Simulation summary

the reactant complex of the gas-phase ligand exchange IrCl3 + SiH3N(CH3)2 → Ir(N(CH3)2)Cl2 + SiH3Cl (triplet) was studied in ωB97X-D3(BJ), where its Si-Cl distance (bond that the reaction forms) equals 3.32 Å and its Si-Cl Mayer bond order (bond that the reaction forms) equals 0.05.
the product complex of the gas-phase ligand exchange Co(tmeda)Cl2 + SiH2I2 → Co(tmeda)ClI + SiH2ClI (quartet; tmeda: tetramethylethylenediamine) was studied in ωB97X-D3(BJ), where its Si-Cl distance (bond that the reaction forms) equals 2.06 Å and its Si-Cl Mayer bond order (bond that the reaction forms) equals 1.08.
Within ωB97X-D3(BJ), the activated complex through which TiH₃Cl and SiH₄ exchange ligands in the gas phase to form TiH₄ and SiH₃Cl (singlet pathway) is found to have a Si-Cl distance (forming bond) of 2.27 Å and a Si-Cl Mayer bond order (forming bond) of 0.70.
the activated complex through which SnCl₂ and SiF₄ exchange ligands in the gas phase to form SnClF and SiClF₃ (2-step reaction in the singlet state, step 1) was studied in ωB97X-D3(BJ), where its Si-Cl distance (bond that the reaction forms) equals 2.30 Å and its Si-Cl Mayer bond order (bond that the reaction forms) equals 0.70.
Within ωB97X-D3(BJ), the SiCl₄ + CH₃C(O)OH → SiCl₃OC(CH₃)(O) + HCl TS (protolysis, gas phase) (singlet pathway) is found to have a Si-Cl distance (breaking bond) of 2.56 Å, a Si-Cl Mayer bond order (breaking bond) of 0.51, a H-O distance (breaking bond) of 1.15 Å, a H-O Mayer bond order (breaking bond) of 0.54, a Si-O distance (forming bond) of 1.72 Å and a Si-O Mayer bond order (forming bond) of 0.90.
the gas-phase reaction Ir(Me-amd)(CO)₂ + SiH₂Cl₂ → Ir(Me-amd)(SiH₂Cl)Cl(CO)₂ (Me-amd: N,N'-dimethylacetamidinate) was studied in ωB97X-D3(BJ) (remark: the path may end in a higher isomer of the product), where its Si-Cl distance (broken bond, in the product) equals 4.77 Å, its Si-Cl Mayer bond order (broken bond, in the product) equals 0.11, its Ir-Si distance (new bond in the product) equals 2.34 Å, its Ir-Si Mayer bond order (new bond in the product) equals 0.79, its Ir-Cl distance (new bond in the product) equals 2.45 Å and its Ir-Cl Mayer bond order (new bond in the product) equals 0.65.